First-principles data

(Al, Li) co-doped anatase TiO₂ (1 Al_Ti + 1 Li_i in 16 f.u.), most stable configuration found, fully relaxed cell by r²SCAN+rVV10 (remark: this method missed its lab check; the rutile cell can't hold a distortion that may lower it; these methods wrongly put other TiO2 phases below rutile) => energy with the rutile phase taken as zero -13.7 meV per formula unit
anatase TiO2 with 1 Si for Ti in 16 formula units, stress-free by LDA (remark: the same calculation in r2SCAN+rVV10 missed its lab check; these methods wrongly put other TiO2 phases below rutile) => energy with the rutile phase taken as zero -23.2 meV per formula unit
anatase TiO₂ supercell of 8 formula units with 4 Al and 4 Ta substituting for Ti, most stable configuration found, fully relaxed cell by HSE06 on r²SCAN+rVV10 geometries (remark: the same calculation in r2SCAN+rVV10 missed its lab check; these methods wrongly put other TiO2 phases below rutile) => energy with the rutile phase taken as zero -32.1 meV per formula unit
α-PbO2-type TiO2 with 1 Dy for Ti and 1 Ta for Ti in 8 formula units, lowest arrangement found, stress-free by HSE06 on r²SCAN+rVV10 geometries (remark: the same calculation in r2SCAN+rVV10 missed its lab check; the α-PbO2-type cell is partly reconstructed; these methods wrongly put other TiO2 phases below rutile; the α-PbO2-type cell's phonons weren't tested) => energy with the rutile phase taken as zero -50.6 meV per formula unit
α-PbO₂-like TiO₂ with Ge occupying 6 of the Ti sites in 8 formula units, one quasi-random realization, no residual stress by LDA (remark: the same calculation in r2SCAN+rVV10 missed its lab check; these methods wrongly put other TiO2 phases below rutile; the α-PbO2-type cell's phonons weren't tested) => energy with the rutile phase taken as zero 12.7 meV per formula unit
anatase-type TiO₂ containing 2 oxygen vacancies and 4 Ti-site Ga for every 8 formula units, most stable configuration found, fully relaxed cell by PBEsol (remark: the same calculation in r2SCAN+rVV10 missed its lab check; the rutile cell is probably only metastable; the anatase cell is probably only metastable; the anatase cell is partly reconstructed; these methods wrongly put other TiO2 phases below rutile) => energy with the rutile phase taken as zero -204.9 meV per formula unit
anatase TiO2 with 3 Sc for Ti and 1 interstitial Sc in 12 formula units, lowest arrangement found, stress-free by r²SCAN+rVV10 (remark: this method missed its lab check; the rutile cell can't hold a distortion that may lower it; these methods wrongly put other TiO2 phases below rutile) => energy with the rutile phase taken as zero -50.5 meV per formula unit
anatase cell of 8 TiO₂ units with 5 of its titanium atoms replaced by tin, one quasi-random realization, no residual stress by HSE06 on r²SCAN+rVV10 geometries (remark: the same calculation in r2SCAN+rVV10 missed its lab check; these methods wrongly put other TiO2 phases below rutile) => energy with the rutile phase taken as zero 68.3 meV per formula unit
anatase TiO2 with 1 Ga for Ti and 1 interstitial H in 8 formula units, lowest arrangement found, stress-free by HSE06 on r²SCAN+rVV10 geometries (remark: the same calculation in r2SCAN+rVV10 missed its lab check; these methods wrongly put other TiO2 phases below rutile) => energy with the rutile phase taken as zero -42.9 meV per formula unit
anatase cell of 8 TiO₂ units with 4 of its titanium atoms replaced by tellurium, one quasi-random realization, no residual stress by r²SCAN+rVV10 (remark: this method missed its lab check; functionals give different forms of the rutile cell; the anatase cell is partly reconstructed; functionals give different forms of the anatase cell; these methods wrongly put other TiO2 phases below rutile) => energy with the rutile phase taken as zero -67.5 meV per formula unit
anatase cell of 8 TiO₂ units with 6 of its titanium atoms replaced by zirconium, one quasi-random realization, no residual stress by PBEsol (remark: the same calculation in r2SCAN+rVV10 missed its lab check; these methods wrongly put other TiO2 phases below rutile) => energy with the rutile phase taken as zero -67.2 meV per formula unit
anatase TiO2 with 5 Zr for Ti in 8 formula units, one quasi-random cell, stress-free by HSE06 on r²SCAN+rVV10 geometries (remark: the same calculation in r2SCAN+rVV10 missed its lab check; these methods wrongly put other TiO2 phases below rutile) => energy with the rutile phase taken as zero -94.9 meV per formula unit
anatase TiO₂:Mg,F (1 Mg replacing Ti, 2 F replacing O, 16-formula-unit cell), most stable configuration found, fully relaxed cell by r²SCAN+rVV10 (remark: this method missed its lab check; these methods wrongly put other TiO2 phases below rutile) => energy with the rutile phase taken as zero 21.2 meV per formula unit
Lu-doped α-PbO₂-type TiO₂ (2 Lu_Ti + 1 V_O per 12 f.u.), most stable configuration found, fully relaxed cell by PBEsol (remark: the same calculation in r2SCAN+rVV10 missed its lab check; the rutile cell can't hold a distortion that may lower it; the α-PbO2-type cell is partly reconstructed; these methods wrongly put other TiO2 phases below rutile; the α-PbO2-type cell's phonons weren't tested) => energy with the rutile phase taken as zero -51.8 meV per formula unit
brookite TiO₂ with 2 substitutional Al_Ti and 1 V_O in 16 formula units, most stable configuration found, fully relaxed cell by LDA (remark: the same calculation in r2SCAN+rVV10 missed its lab check; these methods wrongly put other TiO2 phases below rutile; the brookite cell's phonons weren't tested) => energy with the rutile phase taken as zero -7.1 meV per formula unit
α-PbO2-type TiO2 with 1 Ta for Ti and 1 N for O in 8 formula units, lowest arrangement found, stress-free by LDA (remark: the same calculation in r2SCAN+rVV10 missed its lab check; these methods wrongly put other TiO2 phases below rutile; the α-PbO2-type cell's phonons weren't tested) => energy with the rutile phase taken as zero -28.5 meV per formula unit
Ga-substituted anatase TiO₂ with 2 Ga on the Ti sublattice and 1 vacancy on the O sublattice per 24 f.u., most stable configuration found, fully relaxed cell by PBEsol (remark: the same calculation in r2SCAN+rVV10 missed its lab check; these methods wrongly put other TiO2 phases below rutile) => energy with the rutile phase taken as zero -53.5 meV per formula unit
anatase TiO₂ supercell of 8 formula units with 2 Ga and 1 W substituting for Ti, most stable configuration found, fully relaxed cell by PBEsol (remark: the same calculation in r2SCAN+rVV10 missed its lab check; these methods wrongly put other TiO2 phases below rutile) => energy with the rutile phase taken as zero -18.2 meV per formula unit
anatase TiO₂:La,Cl (2 La replacing Ti, 2 Cl replacing O, 8-formula-unit cell), most stable configuration found, fully relaxed cell by PBEsol (remark: the same calculation in r2SCAN+rVV10 missed its lab check; the rutile cell is probably only metastable; the rutile cell is partly reconstructed; the anatase cell is probably only metastable; the anatase cell is partly reconstructed; these methods wrongly put other TiO2 phases below rutile) => energy with the rutile phase taken as zero -11.1 meV per formula unit
Mg-doped α-PbO₂-type TiO₂ (1 Mg_Ti + 1 V_O per 12 f.u.), most stable configuration found, fully relaxed cell by PBEsol (remark: the same calculation in r2SCAN+rVV10 missed its lab check; these methods wrongly put other TiO2 phases below rutile; the α-PbO2-type cell's phonons weren't tested) => energy with the rutile phase taken as zero -4.5 meV per formula unit
α-PbO2-type TiO2 with 2 Y for Ti and 1 O vacancy in 12 formula units, lowest arrangement found, stress-free by HSE06 on r²SCAN+rVV10 geometries (remark: the same calculation in r2SCAN+rVV10 missed its lab check; the rutile cell can't hold a distortion that may lower it; the α-PbO2-type cell is partly reconstructed; these methods wrongly put other TiO2 phases below rutile; the α-PbO2-type cell's phonons weren't tested) => energy with the rutile phase taken as zero -54.2 meV per formula unit
brookite TiO₂ with 1 substitutional Zn_Ti and 1 V_O in 16 formula units, most stable configuration found, fully relaxed cell by r²SCAN+rVV10 (remark: this method missed its lab check; these methods wrongly put other TiO2 phases below rutile; the brookite cell's phonons weren't tested) => energy with the rutile phase taken as zero -6.4 meV per formula unit
Dy-substituted anatase TiO₂ with 2 Dy on the Ti sublattice and 1 vacancy on the O sublattice per 16 f.u., most stable configuration found, fully relaxed cell by r²SCAN+rVV10 (remark: this method missed its lab check; the rutile cell is partly reconstructed; the rutile cell can't hold a distortion that may lower it; the anatase cell is probably only metastable; these methods wrongly put other TiO2 phases below rutile) => energy with the rutile phase taken as zero 6.1 meV per formula unit
anatase TiO₂:Al,Cl (1 Al replacing Ti, 1 Cl replacing O, 16-formula-unit cell), most stable configuration found, fully relaxed cell by HSE06 on r²SCAN+rVV10 geometries (remark: the same calculation in r2SCAN+rVV10 missed its lab check; the rutile cell can't hold a distortion that may lower it; these methods wrongly put other TiO2 phases below rutile) => energy with the rutile phase taken as zero -50.1 meV per formula unit